Computed values

calcium zinc oxide (CaZn7O8) (#156)
functional: r2SCAN
average Bader volume of Ca: 12.2 Å3
average Bader volume of Zn: 10.8 Å3
average Bader volume of O: 13.8 Å3

As2Na8Se (#12)
functional: r2SCAN+rVV10
average Bader volume of Na: 11.2 Å3
average Bader volume of As: 60.3 Å3
average Bader volume of Se: 55.3 Å3

Zr3Ag2Ga4 (C2/m)
functional: r2SCAN
average Bader volume of Zr: 15.8 Å3
average Bader volume of Ag: 20.4 Å3
average Bader volume of Ga: 18.6 Å3

C4KLaN8Si (#18)
functional: r2SCAN
average Bader volume of K: 21.2 Å3
average Bader volume of La: 18.8 Å3
average Bader volume of Si: 3.2 Å3
average Bader volume of C: 7.1 Å3
average Bader volume of N: 19.4 Å3